When the Br_{S} defect (next to 3 Ti) in trigonal TiMoS2Se2 [P3m1, #156] (1 in 8) is calculated with PET-OMAD-S (machine-learned potential) (remark: doubtful: it includes the strain energy of another functional's geometry), the ΔE_sub is -0.3 eV.
When the Na_{Pt} defect in tetragonal PtS [P42/mmc, #131] (1 in 16) is calculated with optB86b-vdW (remark: doubtful: it includes the strain energy of another functional's geometry), the ΔE_sub is -0.1 eV.
We ran r²SCAN on Sb substituting for Cr in CrPt5P [P4/mmm] (1 in 4) and found that its ΔE_sub is 0.8 eV.
When Au substituting for Ru in Ti3MoRu2 [P4/mmm] (1 in 8) is calculated with r²SCAN+rVV10, the ΔE_sub is 0.8 eV.
When As substituting for P (next to 2 Hf and 4 Zr) in HfZr3P4 [Pm-3m] (1 in 16) is calculated with r²SCAN, the ΔE_sub is 0.5 eV.
We ran r²SCAN on Cl substituting for P (7-fold site) in Sc2Ru12P7 [P-6] (1 in 14) and found that its ΔE_sub is 3.9 eV.
When the P_{S} defect (site 6 of 10) in trigonal ZrTi2Sn2S10 [P3m1, #156] (1 in 30) is calculated with MACE-MPA-0+D3(BJ) (machine-learned potential), the ΔE_sub is 1.8 eV.
When the In_{Ge} defect in tetragonal Sr3GeO5 [I4/mcm, #140] (1 in 4) is calculated with GGA-PBEsol, the ΔE_sub is 3.8 eV.
We ran GGA-PBEsol on the Ni_{Pt} defect (site 3 of 4) in tetragonal Pt9AlSn2 [P4/mmm, #123] (1 in 36) and found that its ΔE_sub is 0.2 eV.
When the S_{As} defect (site 6 of 6) in monoclinic GaAlBAs3 [Pm, #6] (1 in 24) is calculated with HSE (remark: doubtful: it includes the strain energy of another functional's geometry), the ΔE_sub is 1.2 eV.
We ran r²SCAN on Mo substituting for Ti in Ti2GaC MAX phase [P63/mmc] (1 in 16) and found that its ΔE_sub is 0.8 eV.
We ran GAM on the Hg_{Cd} defect (next to 4 Te) in rhombohedral Mg2Cd2SeTe3 [R3m, #160] (1 in 8) (remark: doubtful: it includes the strain energy of another functional's geometry) and found that its ΔE_sub is 0.7 eV.